Na2CrReO6 (space group P21/c) was studied in r2SCAN+U, where its formation energy from the elements equals -2.1 eV per atom.
Within r2SCAN+rVV10, In4Mn3Zn2Bi2Te8 (space group No. 5) is found to have a formation energy from the elements of -0.4 eV per atom.
Within r2SCAN meta-GGA, HfMnF8 (space group No. 131) (remark: the magnetic order is undecided) is found to have a largest local moment of 2.30 μB, a Js of 0.00 T and an E(lowest non-FM order) − E(FM) of 0.0 meV per magnetic atom.
Within r2SCAN meta-GGA, BaMnSbSe4 (space group P21/c) is found to have a crystallographic density Dx of 5.38 g/cm³, a ΔE vs. competing phases of 5 meV per atom and a cohesive energy (E_coh) of 3.65 eV per atom.
Sn3Li2S4 (space group No. 166) was studied in r2SCAN+rVV10, where its elastic shear modulus equals 28 GPa and its E-modulus equals 71 GPa.
Within r2SCAN meta-GGA, Fe2Al5Ge3 (space group P1) is found to have a magnetic moment of 0.0 Bohr magnetons per atom.
A (111) slab of Fe3MnV4 (space group No. 123) was studied in r2SCAN meta-GGA, where its specific surface energy equals 2.7 J/m^2.
Within r2SCAN meta-GGA, Co2EuC2 (space group No. 139) is found to have an elastic shear modulus of 90 GPa and an E-modulus of 227 GPa.
The (10-12) surface of Cd3SeS2 (space group P-3m1) was studied in r2SCAN+rVV10, where its specific surface energy equals 0.8 J/m^2.
LaMgInTe4 (space group I-4) was studied in r2SCAN+rVV10, where its mean atomic volume equals 33 A^3/atom.
A (01-12) slab of Ir2Ba3O9 (space group No. 167) was studied in r2SCAN meta-GGA, where its specific surface energy equals 0.5 J/m^2.
lambda-MnO2 was studied in r2SCAN+U, where its bulk modulus equals 112 GPa. Experimentally, MnO2 (pyrolusite, P42/mnm) has a bulk modulus of 260 GPa (isothermal).
Within r2SCAN+U+rVV10, RuSnNi2O6 (space group No. 146) is found to have a formation energy from the elements of -1.4 eV per atom.
Within r2SCAN+rVV10, AlNbIrTe5 (space group P21/m) is found to have a crystallographic density Dx of 7.14 g/cm³, a ΔE vs. competing phases of 41 meV per atom, a cohesive energy (E_coh) of 4.30 eV per atom and a total density of states (TDOS) at EF of 0.18 per eV per atom.
RhCa2O5 (space group No. 33) was studied in r2SCAN meta-GGA, where its elastic shear modulus equals 44 GPa and its E-modulus equals 114 GPa.
VMn2Si (space group No. 225) was studied in r2SCAN meta-GGA, where its crystallographic density Dx equals 7.03 g/cm³, its ΔE vs. competing phases equals -22 meV per atom, its cohesive energy (E_coh) equals 4.35 eV per atom and its total density of states (TDOS) at EF equals 0.44 per eV per atom.
Within r2SCAN meta-GGA, MgFeIr2 (space group Fm-3m) is found to have a magnetic moment of 1.0 Bohr magnetons per atom.
Within r2SCAN+U, MoLiO2 (space group No. 227) is found to have a largest local moment of 1.70 μB, a Js of 0.00 T and an E(lowest non-FM order) − E(FM) of -260 meV per magnetic atom.
RhNbTa14 (space group No. 65) was studied in r2SCAN meta-GGA, where its formation energy from the elements equals -0.1 eV per atom.
Within r2SCAN meta-GGA, Sc(BrO3)(SeO4) (space group P3) is found to have a mean atomic volume of 16 A^3/atom.
Within GGA-PBEsol, LaMoN3 (space group C2/c) is found to have an elastic shear modulus of 36 GPa and an E-modulus of 95 GPa.
Within GW (G₀W₀@r2SCAN), HgCsF2 (space group No. 129) is found to have a calculated band gap Eg of 2.2 eV.
Within r2SCAN meta-GGA, Ir2Y2Ba3O12 (space group No. 224) (remark: the magnetic order is undecided) is found to have a magnetic moment of 0.0 Bohr magnetons per atom.
CsCeBO6C (space group No. 13) was studied in r2SCAN+rVV10, where its elastic shear modulus equals 24 GPa and its E-modulus equals 63.9 GPa.